{"compound": "a-HfO2/a-Al2O3 stack", "system": "added F atom (bonded to 1 Al at 1.91 Å and 1 Hf at 2.12 Å with an angle of 139°; 0.1 Å into the amorphous Al2O3 from the interface) at an O vacancy with added F (charge +1; 0.1 Å into the amorphous Al2O3 from the interface) in a stack", "method": "hybrid DFT (HSE06)", "remark": "one small model of the interface; includes a wider rearrangement of the stack; atoms move off their sites", "intrinsic-atomic-orbital (IAO) charge of F (ground state) [e]": -0.49}